Within rev-vdW-DF2, Pd2Ni3In3 (P-62m) is found to have an average DOS within approximately ±0.2 eV of the Fermi level of 0.481 states/eV per atom.
Within hybrid DFT (HSE06), Fe₃GaN (Cmcm) is found to have a net magnetization of 1.91 μB/atom.
AgAl₂Te₄ (P4̄2m) was studied in DFT (PBEsol), where its B0 equals 33 GPa.
Co₂Pt₂Ni₃ (C2/m) was studied in hybrid DFT (HSE06) (remark: doubtful: it relaxed to a cell whose proportions differ from the given one's by over 8%), where its cell volume per atom equals 13.0 Å³ per atom.
Ta₂W₃Mo₂ (R3̄m) was studied in SCAN, where its heat of formation equals -0.12 eV atom⁻¹.
Within DFT (PBEsol), CoNi₃Cu₄ (Cmm2) is found to have an average DOS within approximately ±0.2 eV of the Fermi level of 1.135 states/eV per atom, a spin polarization near the Fermi level of -62.69 %, a G_Hill of 78.40 GPa, an aggregate Young's modulus Y (VRH) of 207.7 GPa, a max. atomic spin moment ms of 1.602 Bohr magnetons and a VRH Poisson's ratio of 0.325.
Within hybrid DFT (HSE06), Be₂Zn₃Se₃Te₂ (R3m) (P = 1 GPa) is found to have a calculated bandgap of 1.94 eV.
Within rVV10, C₆H₁₄Fe₂N₄O₄Te₂ (P1̄) (remark: without LO-TO splitting) is found to have a highest Γ-point phonon frequency of 3044 cm⁻¹.